{"formula": "cleavage of adsorbed (CH3)2NNH2 to adsorbed CH3N(CH2)NH2 plus adsorbed H on Mo(110) precovered to 1.1 PhMe per nm²", "case": "1.75 nm² cell", "xc": "r2SCAN+rVV10//rev-vdW-DF2", "remark": "the same calculation in rev-vdW-DF2 missed its lab check on clean surfaces' barriers; any barrier to entering the layer is left out", "TS energy vs. gas-phase reactant [eV]": -1.22}
{"formula": "reaction Ru(EtCp)2* → Ru(EtCp)* + (EtCp)* on Ru(0001) precovered with 3.8 CO per nm²", "case": "1.59 nm² cell", "xc": "RPBE//rev-vdW-DF2", "remark": "any barrier to entering the layer is left out; the saddle is mainly another motion than the bond's breaking", "TS energy vs. gas-phase reactant [eV]": 2.18}
{"formula": "reaction Ir(acac)(CO)2* → Ir(acac)(CO)* + CO* on Ir(211) precovered with 7.7 CO per nm²", "case": "1.82 nm² cell, acac: acetylacetonate", "xc": "optB88-vdW//rev-vdW-DF2", "remark": "the same calculation in rev-vdW-DF2 missed its lab check on clean surfaces' barriers", "TS energy vs. gas-phase reactant [eV]": -1.91, "coverage-induced shift of the transition-state energy from its clean-surface value, both relative to the gas phase [eV]": 2.33}
{"formula": "reaction Rh(C2H4)2(Cp)* → Rh(C2H4)(Cp)* + C2H4* on Rh(111) precovered with 7.6 CO per nm²", "case": "1.57 nm² cell", "xc": "RPBE//rev-vdW-DF2", "remark": "any barrier to entering the layer is left out", "TS energy vs. gas-phase reactant [eV]": 3.11}